Computed values

elpasolite cesium sodium iron chloride | r2SCAN+U+rVV10 | closest Fe–Cl contact distance: 2.40 Å | closest Na–Cl contact distance: 2.73 Å | closest Cs–Cl contact distance: 3.63 Å